Simulation summary

With DD-r2SCAN + one-dimensional multiphonon theory with HSE06 coupling, we obtain for an interstitial Cl atom (Cl_i) in diamond cubic Si (net spin 0 μB at charge +1 and 1 μB at charge 0) (remark: from an extrapolated curve; near or past the s-wave limit, so it only shows fast capture; depends on where the coupling is taken; such values missed their lab check badly, and real capture can be far faster) a direct multiphonon electron capture cross-section at 300 K, charge state +1 of 2e-13 cm². Calculations on Se at the O position (SeO) in monoclinic GaInO4Zn [P2/m] (with its cations ordered, on the O site with 2 Ga + 2 Zn neighbours at a mean 2.03 Å, net spin 0 μB at charge +2 and 1 μB at charge +1) with HSE06 + one-dimensional multiphonon theory (remark: one charge is never the lowest (negative U); one vibration describes it poorly; such values missed their lab check badly, and real capture can be far faster) yield a hole-capture cross section of the +1 charge state at 300 K, direct multiphonon process of 7.7e-21 cm², a hole-capture cross section of the +1 charge state at 150 K, direct multiphonon process of 3e-23 cm², a hole-capture cross section of the +1 charge state at 450 K, direct multiphonon process of 7.9e-20 cm², a C_p (300 K, direct multiphonon capture, defect charge q = +1 before capture) of 6.2e-14 cm³/s and an activation energy of the hole capture cross section near 300 K for charge state +1 of 0.17 eV. With HISS + one-dimensional multiphonon theory with HSE06 coupling, we obtain for the H-F pair (H_i–F_i) in m-HfO2 (net spin 1 μB at charge +1 and 0 μB at charge 0) (remark: the host also self-traps holes; near or past the s-wave limit, so it only shows fast capture; such values missed their lab check badly, and real capture can be far faster) a hole-capture cross section of the 0 charge state at 300 K, direct multiphonon process of 1.9e-14 cm². With HSE06 + one-dimensional multiphonon theory, we obtain for Se on C's site in 4H-SiC [P63mc] (on the hexagonal site of C, net spin 1 μB at charge +1 and 0 μB at charge 0) (remark: from an extrapolated curve; near or past the s-wave limit, so it only shows fast capture; such values missed their lab check badly, and real capture can be far faster) a direct multiphonon electron capture cross-section at 300 K, charge state +1 of 3.3e-13 cm², a direct multiphonon electron capture cross-section at 150 K, charge state +1 of 6.4e-13 cm², a direct multiphonon electron capture cross-section at 450 K, charge state +1 of 2.2e-13 cm², a direct multiphonon electron capture coefficient at 300 K for the defect in charge state +1 of 6.5e-06 cm³/s and an apparent activation energy for thermally activated electron capture, from σ_n(T) near 300 K, capture at charge +1 of -0.02 eV. With r2SCAN + one-dimensional multiphonon theory with HSE06 coupling, we obtain for a vacancy of Ga in wurtzite GaN [P63mc] (net spin 2 μB at charge -1 and 1 μB at charge -2) (remark: from an extrapolated curve; other routes probably dominate; such values missed their lab check badly, and real capture can be far faster) a hole-capture cross section of the -2 charge state at 300 K, direct multiphonon process of 7.3e-20 cm². With HSE06 + one-dimensional multiphonon theory, we obtain for a vacancy of N next to a vacancy of Si in β-Si3N4 [P63/m] (on the N site with 3 Si neighbours at a mean 1.73 Å, net spin 3 μB at charge +2 and 2 μB at charge +1) (remark: the same atoms are lower as another defect; the spin is unsure; a real capture probably passes through an excited state; such values missed their lab check badly, and real capture can be far faster) a hole-capture cross section of the +1 charge state at 300 K, direct multiphonon process of 3.9e-19 cm², a hole-capture cross section of the +1 charge state at 150 K, direct multiphonon process of 2.7e-20 cm², a hole-capture cross section of the +1 charge state at 450 K, direct multiphonon process of 1.4e-18 cm², a C_p (300 K, direct multiphonon capture, defect charge q = +1 before capture) of 4.5e-12 cm³/s and an activation energy of the hole capture cross section near 300 K for charge state +1 of 0.09 eV.